DFT results

* spinel nickel cobalt sulphide, r2SCAN-relaxed structure: HSE06 ⟨v$_F$⟩ 4.56 ×10⁵ m/s
* the aqueous cleavage of the Si-Br bond of SiH(SiH3)2-Br (a cluster model of silicon after a halogen's etch) by OH⁻, 3 further explicit waters, etchant at 1 mol/L, direct path with no adduct: PBE0-D3(BJ)/SMD//B3LYP-D4 (remark: this method missed its lab check; no saddle was found, so a constrained structure stands in for it) relative free energy of the TS (Si-O formation, Si-Br cleavage and H transfer, separated reactants = 0, 25 °C) 38.0 kJ mol⁻¹
* gas-phase dissociative ionization e⁻ + Zr(SiH3)(OMe)3 → Zr(SiH3)(OMe)2 + OCH3⁺ (rearranged) + 2 e⁻: B2GP-PLYP-D3(BJ)//ωB97X-D3(BJ) (remark: not checked against measurements) thermochemical reaction threshold ΔE(0 K) 12.42 eV
* Si(111)-Br surface, reaction H2(g) + Br* → H* + HBr(g) (exchange with a surface group; the two bonds swap partners) at a surface Si atom, cell cross-section 1.15 nm² parallel to the surface: transition-state theory on HSE06-D3(BJ)//r²SCAN+rVV10 (remark: not checked against measurements; a higher saddle may lie on the way) lg(r/s⁻¹) per free surface site, gas → TS, 1 Torr, 400 °C -12.9, lg(r/s⁻¹) per free surface site, gas → TS, 1 Torr, 600 °C -9.0, lg(r/s⁻¹) per free surface site, gas → TS, 1 Torr, 800 °C -6.6, lg(r/s⁻¹) per free surface site, gas → TS, 1 Torr, 1000 °C -4.9
* dissociation of adsorbed HCl into Cl* and H* on Rh(111) at a Cl precoverage of 4.0 nm⁻², 1.01 nm² of surface per periodic cell: r²SCAN+rVV10//rev-vdW-DF2 (remark: the same calculation in rev-vdW-DF2 missed its lab check on clean surfaces' barriers; the saddle is mainly another motion than the bond's breaking; the slab's lower magnetic state isn't used; the clean surface's value is doubtful) change in transition-state energy from the clean surface, with both energies relative to the gas 0.02 eV
* amorphous oxide with a metal composition of In:Ga:Zn = 10:1:1, O atom (bonded to 3 In and 1 Zn at 2.09 to 2.21 Å), pristine, quenched model 1: HSE06 on r²SCAN geometries (remark: such values missed their lab check; a learned potential made the glass) electric quadrupole coupling constant C_Q of the O-17 nucleus 2.33 MHz
* vacancy of oxygen at the 180-degree domain wall on (010) in polar orthorhombic (Pca21) Hf$_{0.5}$Zr$_{0.5}$O$_2$, with the tetragonal pattern reversed and the polar layers in register, which is locally Pbca, cations ordered in planes that alternate along c, at +1% biaxial strain across the polar axis, charge 0, defect at (0.25, 0.25, 0.25) of the non-polar parent's cell, 4-fold O site, one defect per 53 Å² of wall, wall moving with oxygen crossing the cation plane: LDA on r²SCAN+rVV10 geometries (remark: not checked against measurements) ΔE‡ of the domain-wall step through the defect, easier direction 0.812 eV, E$_a$ for the wall step through the defect, harder direction 0.817 eV, ΔE$_{barrier}$ for the DW to pass the defect, overall, easier direction 0.817 eV, highest overall energy barrier for domain-wall motion past the defect in the harder direction 0.821 eV, activation energy for motion of an equal area of pristine domain wall 0.783 eV
* CoSi (space group P213): PBEsol on rescaled r²SCAN geometries bulk density of states at the Fermi energy 0.159 states/(eV atom)
* the reactant complex of the gas-phase reaction CH3C(O)OH + SiF(OSiH3)3 → HF + Si(OSiH3)3(OC(O)(CH3)), singlet; second reactant: a molecular model of a fluoride; surface modeled: silica: ωB97X-D3(BJ) entropy relative to the separated reactants at 298 K and 1 bar -166.0 J/(mol K), net charge of the first reactant fragment from Hirshfeld population analysis 0.08 e
* single aluminum atom adsorbed on the Al/Zr-terminated (111) facet of Al$_3$Zr in the L12 phase, bulk-terminated surface: r²SCAN (remark: this method missed its lab check on pure metals' adatoms; uses lower magnetic states in which it wasn't relaxed) E$_m$ 0.49 eV, activation energy Q for diffusion, formation plus migration, at exact stoichiometry and 300 °C 1.35 eV
* fluorinated β-phase Ga$_2$O$_3$(010) with 11.6 F per square nanometre, ligand transfer F* + HI → I* + HF, which hands I to a top Ga atom (originally bonded to 3 F and 2 O), simulation cell with a 1.37 nm² cross-section parallel to the surface: HSE06-D3(BJ)//r²SCAN+rVV10 (remark: not checked against measurements; the surface is metastable, as it has a lower form) adsorption energy of the reactant in the initial state, negative when bound -0.77 eV, reaction energy before product desorption, relative to the separated reactants -1.36 eV, ΔE$_r$ between separated reactants and separated products, surface in its lowest-lying structure found -1.01 eV
* La+Mo co-substituted HfO$_2$ with the tetragonal P42/nmc structure (cation-site fractions: 6.25% La, 3.12% Mo), cell and ions relaxed to zero stress, single Hf$_{29}$La$_2$MoO$_{64}$ SQS cell: r²SCAN+rVV10 (remark: this method missed its lab check; the tetragonal cell is distorted, and is tetragonal only on average) ΔE relative to the polar Pca2_1 phase 29.0 meV per formula unit
* gas-phase ion-pair formation e⁻ + CH2SiMe3 → CH3Si(CH2)CH3⁺ + CH3⁻ + e⁻, parent molecule: trimethylsilylmethyl radical: ωB97M-V//ωB97X-D3(BJ) (remark: not checked against measurements) thermochemical reaction threshold ΔE(0 K) 9.89 eV
* amorphous In-Zn oxide (In:Zn = 2:1), H atom (neighbours Zn at 1.72 Å (which has 4 O), In at 1.86 Å (4 O); nearest O at 2.73 and 2.84 Å) at an O vacancy holding two H (charge +2; as one H on metal and a hydroxyl; the missing O was bonded to 2 In and 2 Zn; nearest metals In at 2.0 Å, Zn at 2.1 Å, In at 2.7 Å, Zn at 3.3 Å and Zn at 3.4 Å): HSE06 on r²SCAN geometries (remark: such values missed their lab check, which had only other elements; a learned potential made the glass) quadrupolar coupling C_Q(²H) 0.069 MHz, EFG asymmetry parameter η 0.14
* reactant complex of the gas-phase ligand exchange Ir(EtCp)(chd) + Al(CH3)3 → Ir(CH3)(chd) + Al(EtCp)(CH3)2, singlet; chd: 1,3-cyclohexadiene: PW6B95-D3(BJ)//ωB97X-D3(BJ) (remark: not checked against measurements) ΔH(298 K) relative to separated reactants -34.2 kJ mol⁻¹
* the reaction Al(C2H5)3* → Al(C2H5)2* + C2H5* on Al-terminated θ-CuAl2(001) precovered with 4.1 C2H5 per nm², 1.46 nm² cell: r²SCAN+rVV10//rev-vdW-DF2 (remark: the same calculation in rev-vdW-DF2 missed its lab check on clean surfaces' barriers; the layer rearranges into a higher form than its reference, and a lower one may exist; getting through the layer probably has a higher barrier; it binds differently on the clean surface) change in transition-state energy from the clean surface, with both energies relative to the gas 0.94 eV